- RhCuZnGa (Pmmm, No. 47): r²SCAN (remark: metallic, and in good metals electrons carry most of the heat) bulk over shear modulus 4.10, longitudinal sound speed 4.83 km/s, transverse sound speed 2.07 km/s, mean sound speed 2.34 km/s, Debye temperature 295 K, minimum lattice thermal conductivity 0.90 W/(m K)
- barium platinate (P63mc): r²SCAN bulk over shear modulus 2.56, longitudinal sound speed 3.66 km/s, transverse sound speed 1.85 km/s, mean sound speed 2.08 km/s, Debye temperature 247 K, minimum lattice thermal conductivity 0.65 W/(m K)
- BaMgAsF (P4/nmm, No. 129): r²SCAN bulk over shear modulus 1.64, longitudinal sound speed 4.39 km/s, transverse sound speed 2.55 km/s, mean sound speed 2.82 km/s, Debye temperature 295 K, minimum lattice thermal conductivity 0.65 W/(m K)
- Sr<sub>2</sub>MgIr<sub>4</sub>Ge<sub>3</sub> (P-4m2, No. 115): r²SCAN (remark: metallic, and in good metals electrons carry most of the heat) bulk over shear modulus 2.37, longitudinal sound speed 4.40 km/s, transverse sound speed 2.29 km/s, mean sound speed 2.56 km/s, Debye temperature 286 K, minimum lattice thermal conductivity 0.70 W/(m K)
- NaSn (I4<sub>1</sub>/acd, No. 142): r²SCAN bulk over shear modulus 1.61, longitudinal sound speed 2.98 km/s, transverse sound speed 1.74 km/s, mean sound speed 1.93 km/s, Debye temperature 185 K, minimum lattice thermal conductivity 0.37 W/(m K)
- Ge<sub>7</sub>Si<sub>25</sub> (P1, No. 1): r²SCAN bulk over shear modulus 1.38, longitudinal sound speed 7.69 km/s, transverse sound speed 4.67 km/s, mean sound speed 5.16 km/s, Debye temperature 560 K, minimum lattice thermal conductivity 1.3 W/(m K)
- Ca<sub>5</sub>In<sub>4</sub>Ge (P4/mmm, No. 123): r²SCAN (remark: metallic, and in good metals electrons carry most of the heat) bulk over shear modulus 1.81, longitudinal sound speed 3.93 km/s, transverse sound speed 2.22 km/s, mean sound speed 2.47 km/s, Debye temperature 244 K, minimum lattice thermal conductivity 0.51 W/(m K)
- samarium copper silicide SmCu2Si2 (I4/mmm): r²SCAN (remark: metallic, and in good metals electrons carry most of the heat) bulk over shear modulus 1.52, longitudinal sound speed 5.77 km/s, transverse sound speed 3.41 km/s, mean sound speed 3.78 km/s, Debye temperature 447 K, minimum lattice thermal conductivity 1.1 W/(m K)